amorphous SiO2 with 4.1 OH per nm², band of the antisymmetric Si-O stretch of OH bonded to Si (mixed with the bend of OH bonded to Si; Si-O stretch of OH bonded to Si; one mode per cell), 1.5 nm² cell by r2SCAN+rVV10 (remark: not checked against measurements; one small patch, and a learned potential made the glass) => infrared intensity (per cell, field normal to the surface) 1.4 km/mol
OH/NH-terminated β-Si<sub>3</sub>N<sub>4</sub>(0001) (6.0 OH nm⁻², 6.0 NH nm⁻²), band of the bend of NH bonded to two Si (the higher in wavenumber of 2 such; one mode per cell) at the reacting site before the step O-H* + Hf(NMe2)4 → O-Hf(NMe2)3* + HNMe2, 1.5 nm² cell by GGA-PBEsol (remark: not checked against measurements) => infrared intensity (per cell, field normal to the surface) 10 km/mol
hydroxylated α-Al<sub>2</sub>O<sub>3</sub>(1-102) slab bearing 4.1 terminal and 4.1 bridged OH per square nanometer of surface, band of the rock of CH3 bonded to Si (mixed with the antisymmetric Si-C stretch of CH3 bonded to Si; the 3rd highest in wavenumber of 3 such; 2 modes per cell) at the reacting site after the step O-H* + SiMe3(NMe2) → O-SiMe3* + HNMe2, 1.2 nm² cell by r2SCAN+rVV10 (remark: not checked against measurements; the product may have lower forms) => infrared intensity (per cell, field normal to the surface) 0.1 km/mol
Si<sub>0.5</sub>Ge<sub>0.5</sub>(100) bearing OH at the Si end and H at the Ge end of each dimer, zigzagging along the dimer row, band of the O-H stretch of OH bonded to Si (3 modes per cell) at the reacting site before the step O-H* + MoO2Cl2 → O-MoO2Cl* + HCl, 1.2 nm² cell by GGA-PBEsol (remark: not checked against measurements; one random arrangement of the alloy) => infrared intensity (per cell, field normal to the surface) 42 km/mol